First-principles data

Formula; Symmetry; Theory; Reflectance at a wavelength of 450 nm [%]; Reflectance at a wavelength of 550 nm [%]; Reflectance at a wavelength of 633 nm [%]; Reflectance at a wavelength of 650 nm [%]
ThPa₂O₆; P3̄m1; r2SCAN; 9; 5; 10; 11
La₃Mg₂Au₃Al; Amm2; r2SCAN; 55; 61; 61; 61
Mg₈SnBi₂; C2/m; r2SCAN; 70; 68; 67; 66
Y2Mg3Zn2; C2/m; r2SCAN; 56; 57; 62; 63
CoNiAl₂; P4/mmm; r2SCAN; 41; 40; 43; 44
La₂Ir₄SnSb₃; P4̄m2; r2SCAN; 41; 43; 43; 44
La₂Rh₅Cu₂In; P4/mbm; r2SCAN; 48; 51; 56; 57
CeNi2Si2; I4/mmm; r2SCAN; 34; 43; 54; 55
GdNiAl; P6̄2m; r2SCAN; 52; 54; 56; 55
RhIn6Bi2; P-62m; r2SCAN+rVV10; 66; 72; 69; 69
Mg2ZrPd; Cmcm; r2SCAN; 52; 61; 64; 64
KRu₂P₂; I4/mmm; r2SCAN; 39; 33; 29; 29
Ti3Nb3Ir2; R32; r2SCAN; 63; 65; 65; 66
NiBi3; Pnma; r2SCAN+rVV10; 58; 56; 58; 58
MgPd₅P₂; Immm; r2SCAN; 38; 55; 56; 56
FeNiIrZn; I4̄m2; r2SCAN; 63; 60; 57; 56
Mg₂Al; P6̄2m; r2SCAN; 85; 84; 84; 84
GdPd; Cmcm; r2SCAN; 42; 51; 50; 50
ScZrRuAl; P4mm; r2SCAN; 55; 58; 56; 56
Y2PtSi; Amm2; r2SCAN; 47; 50; 54; 53
Nb₆AlSn; Amm2; r2SCAN; 52; 55; 58; 58
CaLa₂CoSn; P4/mmm; r2SCAN; 48; 44; 48; 49
Y₃Pd₂Al₄; C2/m; r2SCAN; 41; 54; 59; 61
MgCu₂In; Fm3̄m; r2SCAN; 75; 66; 61; 59